{"formula": "W₂VSnS₈", "sg": "Imm2", "case": "neutral vacancy on the S sublattice (site 4 of 4), 24-atom supercell, elemental reference states", "xc": "MACE-MPA-0 (machine-learned potential)", "remark": "doubtful: it includes the strain energy of another functional's geometry", "E_f [eV]": -0.59}
{"formula": "NaAlP2Se6", "case": "neutral Al vacancy in a sheet, 40-atom cell, from the pure elements", "xc": "PBEsol+D3(BJ)", "remark": "doubtful: it includes the strain energy of another functional's geometry", "E_f [eV]": 5.21}
{"formula": "YSc3Ni4", "sg": "R-3m", "xc": "DFT-PBEsol", "bulk elastic modulus [GPa]": 99}
{"formula": "Ti₃Sn", "sg": "Pm3̄m", "case": "substitutional Zn on the Sn site, dopant: Zn, 25%", "xc": "TPSS", "density of electronic states g(E) within roughly 0.4 eV on either side of the Fermi level [states/eV per atom]": 1.388}
{"formula": "Co₁₃Ga₃", "sg": "Amm2", "xc": "DFT-r2SCAN", "density of electronic states g(E) within roughly 0.4 eV on either side of the Fermi level [states/eV per atom]": 0.683, "electron spin polarization in an energy window around E_F [%]": -56.38, "largest atomic spin magnetic moment [μB]": 1.807}
{"formula": "H₄Hg₂N₂BrCl", "sg": "Pmm2", "xc": "DFT (LDA)", "calculated band-gap energy [eV]": 2.27}
{"formula": "Hf₂ZrRhAu₂Al₃", "sg": "Amm2", "case": "neutral H interstitial, 36-site supercell", "xc": "vdW-DF3-opt2", "density of electronic states g(E) within roughly 0.4 eV on either side of the Fermi level [states/eV per atom]": 0.523}
{"formula": "AgIn₃As₂S₂", "sg": "P4̄m2", "case": "substitutional Se on the As site, 1 out of 8", "xc": "DFT-HSE06", "remark": "doubtful: it includes the strain energy of another functional's geometry", "substitutional energy [eV]": 0.24}
{"formula": "NbGaF₆", "sg": "Fm3̄m", "xc": "DFT (LDA)", "harmonic mean of the directional hole effective masses [m_e]": 0.857}
{"formula": "copper germanium telluride (Cu₂GeTe₃)", "sg": "Imm2", "xc": "DFT-r2SCAN", "mean atomic volume [Å^3/atom]": 26.8}
{"formula": "Hf₄NbCN₄", "sg": "R3m", "case": "neutral vacancy on the Hf sublattice (site 4 of 4), 30-site supercell", "xc": "DFT (LDA)", "density of electronic states g(E) within roughly 0.4 eV on either side of the Fermi level [states/eV per atom]": 0.270}
{"formula": "Sc2Pt2Ga3Al", "sg": "Cm", "case": "(010) surface, 6.3 Å film", "xc": "optB88-vdW", "calculated band-gap energy [eV]": 0.00}
{"formula": "Ti₂Pt₆CuAg₃", "sg": "Cm", "xc": "DFT-r2SCAN", "mean atomic volume [Å^3/atom]": 15.3}
{"formula": "Ca₅As₄P₄", "sg": "C2/m", "case": "neutral vacancy on the Ca sublattice (site 2 of 3), 26-atom supercell, elemental reference states", "xc": "DFT (LDA)", "remark": "doubtful: it includes the strain energy of another functional's geometry", "E_f [eV]": 4.99}
{"formula": "Sc3In3AlN7", "sg": "R3m", "case": "neutral Sc-on-In antisite (site 2 of 3), 42-atom cell, from the pure elements", "xc": "DFT-PBEsol", "E_f [eV]": -4.57}
{"formula": "YC2", "sg": "C2/m", "xc": "DFT-HSE06", "density of electronic states g(E) within roughly 0.4 eV on either side of the Fermi level [states/eV per atom]": 0.078}